Cu2HgSiSeS2Te (space group Cm), -1.5% uniaxial strain along [100]; DFT-r2SCAN; volume per atom: 22.0 A^3/atom
GeSiC (space group P3m1), at 3 GPa; r²SCAN-L; volume per atom: 13.8 A^3/atom
MgZn4Se5 (space group R3m); r²SCAN+D4; volume per atom: 23.2 A^3/atom
GeTl2Se2O8 (space group R-3m); DFT-r2SCAN; volume per atom: 15.8 A^3/atom